Simulation summary

Cd3ZnSSe3 (Amm2), Cu substituting for Zn, 1 in 4 / r2SCAN / calculated widest band gap in the vicinity of the Fermi level 1.068 eV / calculated HOMO-LUMO gap 0.000 eV
Ti4Mo3, (10-11) film, about 11 Å thick ({433} on the underlying cubic axes), with Nb for the outermost Ti / HSEsol / DOS within ~0.2 eV of E_F 0.948 states/eV per atom
Ti2WGe2 (No. 127), neutral Ti-site vacancy (VTi), 30-site supercell / r2SCAN / DOS within ~0.4 eV of E_F 0.454 states/eV per atom
Pd3Cu (No. 194), (0001) face, slab thickness = 6.7 Å / BEEF-vdW / surface energy per unit area 1.3 J/m²
Ba2MgZn3Ga4 (No. 115), neutral interstitial Ba (Ba_{i}), 30-atom simulation cell, with respect to the elemental phases / OFR2 (remark: doubtful: it includes the strain energy of another functional's geometry) / E_form 2.6 eV
IrIn3 (Pnma), (010) surface, 8.3 Å film / PBEsol / surface energy per unit area 1.0 J/m²
Mg2Cd2S3Te (Cmmm), neutral Cd-on-Mg antisite, 32-atom cell / PBEsol / DOS within ~0.4 eV of E_F 0.111 states/eV per atom
CmAs (No. 225), (001) face, slab thickness = 11.6 Å / PBEsol / WF 3.8 eV
Zr2PtGa2 (No. 127), (100) face, slab thickness = 16.2 Å / HSE06 / calculated energy band gap 0.0 eV
BaVO3Cl (Pnma), S substituting for O (2-fold site), 1 in 24 / HISS / calculated widest band gap in the vicinity of the Fermi level 3.530 eV / calculated HOMO-LUMO gap 3.530 eV
CdHg2STe2 (No. 44), Ga substituting for Hg (GaHg) (next to 4 Te), site fraction 1/10 / r2SCAN / calculated HOMO-LUMO gap 0.000 eV
Ti4Ru (No. 166), (10-10) face, slab thickness = 8.9 Å / r2SCAN / surface energy per unit area 2.4 J/m²
K2Li2SnTe4 (No. 42) / PBEsol (remark: doubtful) / mean electronic dielectric constant ε_∞ 6.920 / direction-averaged n(0) 2.631
MgEr2 (No. 139) / PBEsol / Fermi-surface average of v_F 0.268 10⁵ m/s / maximum local spin moment 2.329 μB
Zn2SeTe (No. 122), (110) face, slab thickness = 14.5 Å / PBEsol / surface energy per unit area 0.4 J/m²
SrPtGa3 (No. 107), Au substituting for Pt (AuPt), site fraction 1/5 / rev-vdW-DF2 / DOS within ~0.4 eV of E_F 0.419 states/eV per atom
CsCuF3 (No. 140), neutral Cu-site vacancy (VCu), 30-atom simulation cell, with respect to the elemental phases / LDA (remark: doubtful: it includes the strain energy of another functional's geometry) / E_form 1.9 eV
Ag3InSn2 (No. 63), (010) face, slab thickness = 8.5 Å / r2SCAN / average nearest-neighbor distance 2.843 Å / vertical distance between the film's topmost and bottommost nuclei 8.189 Å / shortest interatomic distance 2.767 Å
Au2CuSn4 (No. 12), (001) face, slab thickness = 17.6 Å / PET-OMAD-S (machine-learned potential) / surface energy per unit area 0.5 J/m²
In3Se2S (C2/m), neutral S-on-Se antisite (site 2 of 2), 36-atom cell / r2SCAN+D3(BJ) / average outward breathing displacement of the defect's nearest neighbours -0.045 Å / largest displacement magnitude among host-lattice atoms 0.050 Å
LiTlSSe (I212121), neutral S-on-Se antisite, 32-atom cell, from the pure elements / r2SCAN / E_form -0.1 eV
Ga3AlP2Sb2 (No. 25) / vdW-DF-cx (remark: doubtful: it includes the strain energy of another functional's geometry) / formation energy -0.2 eV atom⁻¹
HfPt4In (No. 11), Co substituting for Pt (CoPt) (next to 3 Hf, 1 In and 8 Pt), site fraction 1/16 / HSE06 / DOS within ~0.4 eV of E_F 0.261 states/eV per atom / electron spin polarization in an energy window around E_F -18.57 % / M_tot per cell 2.521 μB / maximum local spin moment 2.440 μB
V2MnRu3 (P4/mmm) / r2SCAN (remark: not the ground state) / transverse acoustic velocity v_T in polycrystalline form 3.413 km s⁻¹ / Debye temperature Θ_D from the average sound velocity 475.0 K